First-principles data

With HSE06 ΔSCF on r2SCAN geometries, we obtain for an O atom (neighbours Zn at 1.90 Å (which has 4 O), Zn at 1.91 Å (5 O), In at 2.01 Å (4 O); 1.8 Å from the defect) at an O vacancy with one H 4.0 Å away (charge -1; as H on metal; the missing O was bonded to 2 In and 2 Zn; the metals nearest to the vacant site are Ga at 1.6 Å, In at 1.6 Å, Zn at 2.1 Å, Ga at 3.2 Å and Zn at 3.4 Å) in amorphous In-Ga-Zn oxide (In:Ga:Zn = 3:1:1) (remark: not checked against measurements; a learned potential made the glass; it may ionize in a larger cell; metals trap two of the electrons, and in HSE06 such forms are almost never as stable as charge +1; without the cell's charged background, about 0.2 eV higher per unit of positive charge) an E_B(O 1s) − ⟨E_B(O 1s, defect-free film)⟩ of -1.44 eV. Calculations on an O atom (bonded to O and 2 Zr of the surface) of adsorbed atomic O on bare m-ZrO2(-111) surface (adsorbed at a surface density of 0.75 × 10¹⁴ per cm²) with PBEsol ΔSCF on r2SCAN+rVV10 geometries (remark: not checked against measurements; less sure, as electrons probably drifted into a level that the hole pulls down) yield an oxygen 1s core-electron binding energy shift (ΔCEBE) from O bonded to 2 H in gaseous H2O of -2.31 eV. With LAK ΔSCF on r2SCAN geometries, we obtain for an O atom (neighbours Ga at 1.80 Å (which has 4 O), Ga at 1.85 Å (4 O), In at 2.24 Å (6 O); 1.92 Å from the defect) at an O vacancy (charge +2; the missing O was bonded to 3 Ga; nearest metals Ga at 2.2 Å, Ga at 2.5 Å, Ga at 2.6 Å, Ga at 2.8 Å and Ga at 3.1 Å) in amorphous oxide of In and Ga in the atomic ratio 2:1 (remark: not checked against measurements; a learned potential made the glass; the structure isn't a minimum in HSE06; without the cell's charged background, about 0.2 eV higher per unit of positive charge) an E_B(O 1s) − ⟨E_B(O 1s, defect-free film)⟩ of 0.62 eV. With r2SCAN ΔSCF, we obtain for S on O's site next to Zn on Ga's site in β-Ga2O3 in C2/m (charge +3, on the Ga site with 6 O at 1.94 to 2.08 Å and the O site with 4 Ga at 1.87 to 2.07 Å, atom: O with 1 S at 1.59 Å and 1 Ga at 1.93 Å, 1.6 Å from the defect) (remark: such values missed their lab check) an O 1s XPS chemical shift vs. the equivalent site in the defect-free crystal of 2.93 eV, an O 1s core-level shift with respect to the site-averaged pristine bulk value of 2.71 eV, an initial-state component of the oxygen 1s XPS chemical shift, referenced to the same crystallographic site in the defect-free host of 2.89 eV and a ΔE_B(O 1s) due to final-state effects (vs. the same site in the pristine host) of 0.04 eV. With r2SCAN ΔSCF on HSE06 geometries, we obtain for an O atom (bonded to 2 Si at 1.64 Å with an angle of 123°; 2.6 Å from the defect's centre; 1.7 Å into the amorphous SiO2 from the interface at the C face (000-1) of 4H-SiC) at an O vacancy (charge 0; 4.3 Å into the amorphous SiO2 from the interface at the C face (000-1) of 4H-SiC) in a stack of 4H-SiC with SiO2 films on its polar faces (remark: atoms' shifts narrowly missed their lab check; one small model of the interface) a XPS binding-energy shift of O 1s from the same atom's defect-free value of 0.14 eV. Calculations on an O atom (bonded to 3 Zr at 2.00 to 2.25 Å; 1.9 Å from the defect's centre; 5.3 Å into the amorphous ZrO2 from the electrode's outer plane) at an O vacancy (4.1 Å into the amorphous ZrO2 from the electrode's outer plane) in a stack of sandwich of non-crystalline ZrO2 between TiN(001) slabs (oxygen content raised by 5.2 atoms per nm²) with PBEsol ΔSCF on r2SCAN geometries (remark: atoms' shifts narrowly missed their lab check; one small model of the interface; includes a wider rearrangement of the stack; atoms move off their sites; a lower structure may be missing) yield a XPS binding-energy shift of O 1s from the same atom's defect-free value of 0.37 eV, an O 1s core-level shift in the initial-state approximation, with respect to the same atom in the absence of the defect of 0.43 eV and a final-state relaxation contribution to the O 1s BE shift vs. the same atom with no defect of -0.06 eV. Calculations on an O atom (in C2H6AlO; bonded to H and Al, and to La of the surface; accepting 2 H bonds from O) of the adsorbed product of the step O-AlEt2* + H2O → O-AlEt(OH)* + C2H6 (earlier: AlEt3 monomer binds at O-H and loses Et as C2H6) on hexagonal La2O3(0001) hydroxylated to 10.0 OH groups/nm² (adsorbed at a surface density of 0.83 × 10¹⁴ per cm²) with HSE06 ΔSCF on r2SCAN+rVV10 geometries (remark: its lab check passed, but had no case like this; one of several forms of this termination; the surface is metastable, as it has a lower form; the substrate's O line converged slowly; the product may have lower forms; a little less sure, as it converged slowly) yield an O 1s binding energy shift relative to the substrate peak of 3.88 eV. With r2SCAN ΔSCF, we obtain for a complex of Ga substituting for Ge and a H interstitial defect (Ga_Ge–H_i) in rutile GeO2 (charge 0, atom: O with 2 Ge at 1.86 Å and 1 Ga at 1.94 Å, 1.9 Å from the defect) (remark: such values missed their lab check) an O 1s BE shift vs. pristine crystal of -0.47 eV, an O 1s initial-state CLS vs. defect-free bulk of -0.53 eV and a screening contribution to the O 1s binding-energy shift with respect to the pristine crystal of 0.06 eV.